DFT results

rhombohedral BaMgAg2 in R-3m by r2SCAN meta-GGA → principal component of the electric field gradient at the barium site -7.16 ×10²¹ V/m², barium electric field gradient (EFG) asymmetry parameter 0.00, magnitude of C_Q(Ba) 40.9 MHz, highest zero-field quadrupole resonance frequency of the Ba nuclei 20.4 MHz, principal component of the electric field gradient at the magnesium site 2.42 ×10²¹ V/m², magnesium electric field gradient (EFG) asymmetry parameter 0.00